Calculated properties

r²SCAN+rVV10+SOC run on monoclinic CGe8Sn (space group Cm, #8), In-for-Ge substitution (In(Ge)) (site 4 of 8), 1-in-24 replacement finished: density of states within about 0.4 eV of the Fermi level = 0.132 states/eV per atom
optB88-vdW run on tetragonal Al3Ru2 (110) (space group I4/mmm, #139), 8.7 Å thick (remark: doubtful: it includes the strain energy of another functional's geometry) finished: surface energy = 2.1 J/m2
r²SCAN+rVV10 run on tetragonal CuInTe2 (space group I-42d, #122), Hf-for-In substitution (Hf(In)), 1-in-8 replacement (remark: doubtful: it includes the strain energy of another functional's geometry) finished: substitution energy = 0.5 eV
r2SCAN meta-GGA run on monoclinic FeSc2Si2 (010) (space group C2/m, #12), 7.9 Å thick finished: mean distance to the nearest neighbour = 2.483 Å, distance between the film's outermost nuclei = 6.198 Å, shortest distance between two atoms = 2.309 Å
PET-MAD-S 1.6+D3(BJ) (machine-learned potential) run on orthorhombic BiLa5Rh2 (space group Fmmm, #69), Sb-for-Bi substitution (Sb(Bi)), 1-in-4 replacement (remark: doubtful) finished: substitution energy = -0.4 eV
r2SCAN meta-GGA run on Hf2Te, (100)-oriented slab, about 8 Å thick, with titanium in place of the outermost hafnium finished: magnetic moment = 0.4 μB/atom
HSE06 hybrid DFT run on tetragonal Al5Mn2Y (space group I4/mmm, #139), neutral Y on the Al site (Y(Al)) (12-fold site), calculated in a cell of 32 atoms (remark: doubtful) finished: net spin moment of the cell = 28.12 μB
r2SCAN meta-GGA run on monoclinic ordered Li2Si0.5Ge0.5S3 (space group Cm, #8) finished: formation energy = -1.1 eV/atom
r2SCAN meta-GGA run on CuO6RhSr2, (100)-oriented slab, about 10 Å thick, with nitrogen in place of the outermost oxygen finished: computed band gap = 0.0 eV
WC run on rhombohedral As2CrLa (11-20) (space group R-3m, #166), 6.0 Å thick finished: magnetic moment = 0.8 μB/atom
PET-OMat-S (machine-learned potential) run on tetragonal BaCo4P4Y (space group P4/mmm, #123) finished: volume = 16 Å³/atom
SCAN+rVV10 run on RbLaS2 (space group R-3m), (11-20) surface, 4.3 Å film (remark: doubtful: it includes the strain energy of another functional's geometry) finished: surface energy = 0.6 J/m2
HISS+SOC run on In5AlP5As (space group Cm), neutral O interstitial, 36-atom cell finished: computed widest gap near the Fermi level = 1.923 eV, computed gap between filled and empty levels = 1.923 eV
HSE06 hybrid DFT run on monoclinic CaO8V3 (110) (space group C2/m, #12), 14.0 Å thick (remark: doubtful: it includes the strain energy of another functional's geometry) finished: surface energy = 1.0 J/m2
SCAN0 run on cubic ordered Ba4As2Se0.5S0.5 (space group F-43m, #216) finished: computed band gap = 2.3 eV
AM05 run on rhombohedral BaBiO3 (10-10), 7.1 Å thick finished: ionization potential = 4.7 eV
PET-OMat-S (machine-learned potential) run on tetragonal AgMn3N (space group P-4m2, #115), neutral missing N atom (V(N)), 30-atom cell, chemical potentials of the pure elements (remark: doubtful) finished: formation energy = 2.3 eV
HISS+SOC run on AgPbAsS3 (space group P21/c), (001) surface, 3.6 Å film finished: ionization potential = 6.0 eV
r2SCAN meta-GGA run on tetragonal Ag7Cu3 (110) (space group P4mm, #99), 8.0 Å thick finished: work function = 4.3 eV
PBEsol+U run on RuCuO4 (space group Pnc2) (remark: doubtful: a missing or small moment may come from starting with too little spin, or none) finished: density of states within about 0.4 eV of the Fermi level = 0.510 states/eV per atom
r2SCAN meta-GGA run on MgNiSi (space group Pnma) finished: density of states within about 0.4 eV of the Fermi level = 0.354 states/eV per atom
r2SCAN meta-GGA run on orthorhombic AsKLi2 (space group Pmmn, #59) finished: formation energy = -0.7 eV/atom
vdW-DF3-opt1 run on monoclinic BiCuO3 (001) (space group P2_1/c, #14), 16.7 Å thick finished: computed smallest direct gap = 0.623 eV
r2SCAN meta-GGA run on trigonal Al2CuRu3 (10-10) (space group P-3m1, #164), 10.9 Å thick finished: mean distance to the nearest neighbour = 2.476 Å, distance between the film's outermost nuclei = 9.523 Å, shortest distance between two atoms = 2.406 Å